Computed values

According to DFT-r2SCAN, Ta2MoIr (P4/mmm) has a PDOS(EF) of tantalum 5d orbitals per eV per atom of Ta of 0.52, a PDOS(EF) of molybdenum 4d orbitals per eV per atom of Mo of 0.26 and a PDOS(EF) of iridium 5d orbitals per eV per atom of Ir of 0.51.
At the DFT-r2SCAN level, ordered PtSe0.5S0.5 (P-4m2, No. 115) shows an energy separation between the two highest valence bands of 0.00 eV.
According to r2SCAN+U, Cl6 Hg2 K1 U1 (Fm-3m, No. 225) has a first-neighbor distance r(U–Cl) of 2.53 Å, a first-neighbor distance r(K–Cl) of 3.14 Å and a first-neighbor distance r(Hg–Cl) of 4.02 Å.
At the DFT-r2SCAN level, Ca1 Cu4 O8 Sr2 (Cmmm, No. 65) shows a mean atomic volume of 12.6 A^3/atom.